Simulation summary

Sc$_{2}$NiCu(001) [P2$_{1}$/m, No. 11] (no spin) was studied in DFT-r2SCAN, where its vacuum work function equals 3.41 eV. Within DFT-PBEsol, FeGe$_{2}$(110) [I4/mcm, No. 140] is found to have a vacuum work function of 4.67 eV. Within DFT-r2SCAN, PbPdSe(110) [P2$_{1}$3, No. 198] is found to have a vacuum work function of 4.31 eV. Within DFT-r2SCAN, FeCo$_{2}$B(110) [Pnma, No. 62] is found to have a vacuum work function of 4.87 eV. The (30-1) surface of Zr4V3CrAs4 [P21/m] was studied in DFT-r2SCAN, where its vacuum work function equals 3.73 eV. LiCo$_{2}$Si(210) [Fm$\bar{3}$m, No. 225] (no spin) was studied in DFT-r2SCAN, where its vacuum work function equals 3.77 eV. The (016) surface of YThCrCoSi4 [Pmmn] was studied in DFT-r2SCAN, where its vacuum work function equals 4.00 eV. FePd$_{2}$Ga$_{7}$(110) [I4/mmm, No. 139] was studied in DFT-r2SCAN, where its vacuum work function equals 4.20 eV. Within DFT-r2SCAN, Ni$_{2}$Pd$_{16}$B$_{3}$(010) [C2/m, No. 12] is found to have a vacuum work function of 4.47 eV. Within DFT-r2SCAN, LiAlW$_{2}$N$_{4}$(010) [Pnnm, No. 58] is found to have a vacuum work function of 3.37 eV. The (0001) surface of ScRe2Os2B3C2 [P63/mmc] was studied in DFT-r2SCAN, where its vacuum work function equals 2.99 eV. The (100) surface of CuAsTe [Pnma] was studied in DFT-r2SCAN, where its vacuum work function equals 4.44 eV.